Simulation summary

Q: What does r2SCAN meta-GGA give for SrAu8Ag3 [Cm]?
A: The D(E) averaged from about 0.4 eV below to about 0.4 eV above E<sub>F</sub> is 0.263 states/eV per atom.